1. trigonal La₂Pd₆Sn(101̄0) (P3̄m1), 9.9 Å thick: PBEsol work function φ 3.45 eV